DFT results

- KCdSbBrCl5 in P1: PBEsol polycrystalline transverse sound velocity 1.296 km s⁻¹, Debye temperature from elastic wave velocities 137.5 K
- Ca3IrAl3Si2 in P-62m: PBEsol average volume per atom 19 Å³/atom
- Cs4TlBr5 in I4, (001) plane strained biaxially by -0.5%: r2SCAN strain energy per atom 0.252 meV/atom, average in-plane stress (tensile positive) -0.173 GPa
- La2RuCuC in P4/mmm: SevenNet-0 (machine-learned potential) single-crystal elastic constant C44 0.30 GPa, VRH Poisson's ratio 0.423
- Pb4SnTe5 in R-3m, -2% biaxial strain in the (0001) plane: r2SCAN+rVV10 average volume per atom 33 Å³/atom
- RbNaCdO2 in C2/m: r2SCAN average volume per atom 18 Å³/atom
- Zr4PdPt3Ge4 in P-43m: PBEsol ΔE_f -1.0 eV atom⁻¹
- Sr2Al3Sn in R-3m: PBEsol+D3(BJ)+SOC (remark: doubtful: it includes the strain energy of another functional's geometry) ΔE_f -0.4 eV atom⁻¹